Calculated properties

TiCl + Br⁻ channel of DEA to gaseous TiClBr / CCSD(T)//ωB97X-D3(BJ) (remark: not checked against measurements) / Eth (thermochemical, 0 K): 1.23 eV